Computed values

| Formula | Space group | System | Theory | Result | experiment |
|---|---|---|---|---|---|
| monoclinic NbTeI$_3$ | #13 | - | r2SCAN+D4 | crystal density 5.45 g/cm3; energy above the lowest-energy combination of other phases -19 meV atom⁻¹ | - |
| trigonal PdAs$_2$O$_6$ | #162 | - | r2SCAN | crystal density 6.14 g/cm3 | - |
| TlUO3 | Pm-3m | - | r2SCAN | crystal density 10.04 g/cm3; energy above the lowest-energy combination of other phases -59 meV atom⁻¹; E$_{coh}$ 5.98 eV per atom | - |
| SrAcAsTe | P4/nmm | - | r2SCAN+rVV10 | crystal density 6.17 g/cm3; energy above the lowest-energy combination of other phases 32 meV atom⁻¹; E$_{coh}$ 4.71 eV per atom | - |
| LiSrSb | P-6m2 | no spin | r2SCAN+rVV10 | crystal density 4.21 g/cm3; E$_{coh}$ 3.15 eV per atom | - |
| trigonal NaLu$_3$MnF$_{12}$ | #143 | - | r2SCAN | crystal density 6.83 g/cm3; energy above the lowest-energy combination of other phases 9 meV atom⁻¹; E$_{coh}$ 5.60 eV per atom | - |
| hexagonal U$_2$Hf | #191 | - | r2SCAN | crystal density 17.34 g/cm3; energy above the lowest-energy combination of other phases 79 meV atom⁻¹; E$_{coh}$ 5.68 eV per atom; N(E$_F$) 1.45 per eV per atom | - |
| CsCl-type CsF | - | - | r2SCAN+rVV10 | crystal density 5.42 g/cm3; energy above the lowest-energy combination of other phases 50 meV atom⁻¹; E$_{coh}$ 3.70 eV per atom | CsF (Fm-3m): density = 4.64 g/cm³ (single crystal), cohesive energy = 711 kJ/mol (heats of formation) |
| Fe2CoP | I-4 | - | PBE | crystal density 7.55 g/cm3; energy above the lowest-energy combination of other phases 61 meV atom⁻¹; E$_{coh}$ 4.94 eV per atom; N(E$_F$) 0.99 per eV per atom | - |
| Rb2HfF6 | P-3m1 | - | r2SCAN | crystal density 4.99 g/cm3; energy above the lowest-energy combination of other phases -21 meV atom⁻¹; E$_{coh}$ 5.16 eV per atom | - |
| tetragonal KCoO$_2$ | #123 | - | r2SCAN+U | crystal density 3.76 g/cm3; energy above the lowest-energy combination of other phases 267 meV atom⁻¹; N(E$_F$) 0.17 per eV per atom | KCoO2 (tetragonal, P4/nmm): density = 3.65 g/cm³ (powder, directly measured, not X-ray density) |
| orthorhombic BaIrIn$_4$ | #63 | - | r2SCAN | crystal density 8.46 g/cm3; energy above the lowest-energy combination of other phases 29 meV atom⁻¹; E$_{coh}$ 3.58 eV per atom; N(E$_F$) 0.46 per eV per atom | - |
| KCO2F | I41cd | - | r2SCAN | crystal density 2.22 g/cm3; energy above the lowest-energy combination of other phases 63 meV atom⁻¹; E$_{coh}$ 4.93 eV per atom | - |
| triclinic HfMoO$_4$(TeO$_3$) | #1 | - | r2SCAN+D4 | crystal density 5.08 g/cm3; energy above the lowest-energy combination of other phases 25 meV atom⁻¹ | - |
| tetragonal Sr$_3$MnRuO$_7$ | #107 | - | r2SCAN | crystal density 5.81 g/cm3; energy above the lowest-energy combination of other phases 9 meV atom⁻¹; E$_{coh}$ 5.36 eV per atom; N(E$_F$) 0.14 per eV per atom | - |
| trigonal Li$_2$BaW$_2$O$_8$ | #150 | - | r2SCAN | crystal density 4.76 g/cm3; energy above the lowest-energy combination of other phases 46 meV atom⁻¹; E$_{coh}$ 5.96 eV per atom | - |
| hexagonal CsBaBi | #189 | - | r2SCAN | crystal density 5.30 g/cm3; energy above the lowest-energy combination of other phases 88 meV atom⁻¹; E$_{coh}$ 2.50 eV per atom | - |
| KNbCl6 | Cc | - | r2SCAN+rVV10 | crystal density 2.44 g/cm3; E$_{coh}$ 3.70 eV per atom | - |
| rhombohedral K$_4$BeSb$_2$ | #166 | - | r2SCAN | crystal density 2.39 g/cm3; energy above the lowest-energy combination of other phases -13 meV atom⁻¹; E$_{coh}$ 2.26 eV per atom | - |
| FeTa2O6 | P42/mnm | - | r2SCAN+U | crystal density 8.15 g/cm3; energy above the lowest-energy combination of other phases -59 meV atom⁻¹ | density = 7.9 g/cm³ (tapiolite, 298 K) |
| Na2PaF7 | C2/c | - | r2SCAN+rVV10 | crystal density 5.23 g/cm3; energy above the lowest-energy combination of other phases -6 meV atom⁻¹; E$_{coh}$ 5.24 eV per atom | - |
| tetragonal Ni$_2$BeBi | #129 | - | r2SCAN+rVV10 | crystal density 9.33 g/cm3; energy above the lowest-energy combination of other phases 66 meV atom⁻¹; E$_{coh}$ 4.23 eV per atom; N(E$_F$) 0.41 per eV per atom | - |
| orthorhombic MnFe$_2$O$_4$ | #74 | - | PBE+U | crystal density 4.82 g/cm3 | MnFe2O4 (jacobsite, Fd-3m): density = 4.99 g/cm³ (X-ray density) |
| monoclinic CoVO(AsO$_4$) | #15 | - | r2SCAN+U | crystal density 4.65 g/cm3; energy above the lowest-energy combination of other phases 34 meV atom⁻¹ | - |
| orthorhombic CdPa$_2$O$_6$ | #71 | - | r2SCAN+U | crystal density 9.54 g/cm3 | - |
| monoclinic TlBaCl$_5$ | #15 | - | r2SCAN+rVV10 | crystal density 4.54 g/cm3; energy above the lowest-energy combination of other phases 50 meV atom⁻¹; E$_{coh}$ 3.38 eV per atom | - |
| rhombohedral Mg$_3$InGaO$_6$ | #160 | - | r2SCAN | crystal density 4.55 g/cm3; energy above the lowest-energy combination of other phases 50 meV atom⁻¹; E$_{coh}$ 4.97 eV per atom | - |
| trigonal Be$_6$C$_2$N | #164 | - | r2SCAN | crystal density 2.50 g/cm3; energy above the lowest-energy combination of other phases 353 meV atom⁻¹; E$_{coh}$ 4.94 eV per atom; N(E$_F$) 0.09 per eV per atom | - |
| rhombohedral Mg$_2$Co$_3$Si | #166 | - | PBE | crystal density 5.30 g/cm3; energy above the lowest-energy combination of other phases -24 meV atom⁻¹; E$_{coh}$ 4.02 eV per atom; N(E$_F$) 1.12 per eV per atom | - |
| 2H-MoTe$_2$ | - | - | r2SCAN+rVV10 | crystal density 7.54 g/cm3; E$_{coh}$ 3.94 eV per atom | density = 7.7 g/cm³ (hexagonal, 298 K), cohesive energy = 4.05 eV per atom (heats of formation) |
| tetragonal CaMgCo$_2$H$_6$ | #123 | - | r2SCAN | crystal density 3.91 g/cm3; energy above the lowest-energy combination of other phases 39 meV atom⁻¹; E$_{coh}$ 3.08 eV per atom | - |
| monoclinic NaB$_3$O$_5$ | #9 | spin-restricted | PBE | crystal density 1.62 g/cm3; E$_{coh}$ 6.28 eV per atom | (Na2O)0.25(B2O3)0.75 (alloy, amorphous): density = 2.266 g/cm³ (annealed glass, batch composition, Archimedes in kerosene) |